| formula | symmetry | system | theory | remark | result |
|---|---|---|---|---|---|
| MgCu2-type Al2La | - | - | RPBE | not checked against measurements | electron-phonon interaction constant lambda 0.705; electron–phonon transport coupling parameter 0.683; logarithmically averaged phonon energy ħω_log 14.8 meV |
| diamond cubic Si | Fd-3m | S on Si's site next to interstitial O, charge +1, C1 symmetry, local vibrational mode: the highest of 2, an asymmetric Si-O-Si stretch | r²SCAN | - | harmonic vibrational frequency 1102 cm^-1; ω_harm (64-site cell, 1 k-point) 1114 cm^-1; ω_harm (¹⁶O→¹⁸O at defect O) 1053 cm^-1 |
| a-InGaZnO4 with interstitial H | - | 168-atom model no. 3 | HSE06 + transition-state theory with r2SCAN prefactors | a learned potential made the glass; the activation energy is too high, to judge by measurements | log10 diffusion coefficient (cm²/s) of the defect with charge +1 at T = 100 °C -22.4; log10 diffusion coefficient (cm²/s) of the defect with charge +1 at T = 200 °C -17.9; log10 diffusion coefficient (cm²/s) of the defect with charge +1 at T = 300 °C -15.0; log10 diffusion coefficient (cm²/s) of the defect with charge +1 at T = 400 °C -13.0 |
| the gas-phase dissociative ionization e⁻ + ZnH(CF3) → Zn(CF3)⁺ + H + 2 e⁻ | - | - | CCSD(T)//ωB97X-D3(BJ) | not checked against measurements | reaction threshold energy from thermochemistry at 0 K 11.62 eV |
| α-quartz silica | P3_221 | oxygen-site carbon (C(O)), charge 0, spin 1, about C1 symmetry, nucleus: Si with 3 O at 1.61 to 1.62 Å and 1 C at 1.79 Å, 1.79 Å from the atom with the most spin, the lower in isotropic coupling's size of 2 such | r2SCAN on HSE06 geometries | - | atomic spin population (Voronoi partitioning) 0.035 electrons |
| an As dangling bond (backed by one Al, one Ga and one In) with added F near the interface of Al2O3 on As-terminated In0.5Ga0.5As(001) | - | 0.8 Å into the In0.5Ga0.5As from interface 2, the lower As-terminated (001) face of In0.5Ga0.5As against Al2O3 | HSE | one site in one model | net spin moment, q = 0 0.00 Bohr magnetons; shortest interatomic distance from the F atom to a bonded neighbour, As, charge state 0 1.813 Å; q_IAO(F), charge state 0 -0.51 e |
| gaseous Al(CH3CH(CH2)CH3)F2 | - | partial pressure 10 Pa in 100 Pa of N2 | unimolecular rate theory on ωB97M(2)//PBE0-D3(BJ) | the same calculation in ωB97M-V missed its lab check on main-group rates; faster routes may be missing | log₁₀ of the overall single-step unimolecular decomposition rate (s⁻¹) at 100 °C -10.0; log₁₀ of the overall single-step unimolecular decomposition rate (s⁻¹) at 200 °C -5.1; log₁₀ of the overall single-step unimolecular decomposition rate (s⁻¹) at 300 °C -1.8; log₁₀ of the overall single-step unimolecular decomposition rate (s⁻¹) at 400 °C 0.5; temperature needed for one-step unimolecular decomposition at a total rate of 0.01 s⁻¹ 295 °C |
| dissociation of MoHCl4 into MoHCl3 and Cl in the gas phase | - | - | B2GP-PLYP-D3(BJ)//ωB97X-D3(BJ) | not checked against measurements | bond dissociation energy at 0 K 2.40 eV |
| a 3-layer stack of MoS2 in AbA BcB CaC stacking | - | sites lettered from the bottom, anions in capitals | rev-vdW-DF2 | not checked against measurements | calculated E_gap 1.06 eV |
| a single Co adatom on Ir(111) | - | - | RPBE | the same calculation in r2SCAN+rVV10 missed its lab check on metal adatoms | adatom adsorption energy, E_ads = E(slab+atom) − E(slab) − E(atom) -3.428 eV |
| bare ruthenium(0001) | - | trihydrido(trimethylamine)aluminium adsorbed on a full inhibitor layer of aniline (bound by aniline → C6H6N* + ½ H2; 1.9 per nm²), 1.57 nm² supercell | r2SCAN+rVV10 | - | shortest adsorbate–surface Al–Ru distance (Al of the adsorbate, Ru of the surface) 2.40 Å; z-position of the precursor Al relative to the top heavy atom of the undisturbed layer -0.3 Å; q_Bader of the adsorbed molecule 0.71 e |
| In-Ga-Zn oxide (amorphous, 4:1:1 metal atomic ratio) | - | In atom (bonded to 5 O; to 6 O without the defect; 3.93 Å from the defect) at interstitial H (charge +1; as a hydroxyl; nearest metals Zn at 2.3 Å, In at 2.6 Å, Ga at 2.7 Å, In at 2.7 Å and In at 2.9 Å) | r²SCAN | not checked against measurements; a learned potential made the glass; includes a lasting rearrangement of the glass; without the cell's charged background, about 0.2 eV higher per unit of positive charge; with the core hole its sign may differ | In 1s BE shift (initial state only) vs. mean In BE of the defect-free film -0.01 eV; change in the atom's initial-state In 1s binding energy on introducing the defect 0.11 eV |
| SiMeCl3 adsorbed on amorphous HfO2 with 6.7 OH per nm² | - | coverage 0.84 per nm², reacted: split into SiCH3Cl2 (on O) and Cl (on Hf), 1 Si-Cl bond opened | RPBE-D3//r2SCAN+rVV10 | not checked against measurements; one small patch, and a learned potential made the glass; other products may be lower | E_ads for reactive adsorption from the gas phase (negative if exothermic) -1.66 eV |
| clean TiN(100) surface | - | ordered monolayer of the phosphonic acid C6H7O3P (R-PO(OH)2 → RPO3H* + ½ H2, R = phenyl), surface density 3.2 molecules per nm², 2 in each cell | rev-vdW-DF2 | this kind of calculation missed its lab check; such tilts were far too large | mean chain tilt from the substrate normal 39 ° |
| dissociation of adsorbed Ni(CH2CHCH2) into adsorbed Ni and adsorbed CH2CHCH2 on the mixed Al/Ni-terminated NiAl(110) surface | - | - | r2SCAN+rVV10//rev-vdW-DF2 | the same calculation in rev-vdW-DF2 missed its lab check | transition-state energy relative to the adsorbed reactant 1.35 eV |
| tetragonal BaGe3Pd | I4mm | DFT-r2SCAN optimised crystal structure | r2SCAN + Boltzmann transport with a constant mean free path | not checked against measurements | transverse orbital magnetoresistance Δρ/ρ at Bλ = 100 T nm (averaged over three axes) 1.5 %; transverse orbital magnetoresistance Δρ/ρ at Bλ = 1000 T nm (averaged over three axes) 43 %; orbital magnetoresistance with field parallel to current (average of three axes, B times mean free path = 100 T nm) 0.72 %; orbital magnetoresistance with field parallel to current (average of three axes, B times mean free path = 1000 T nm) 15 % |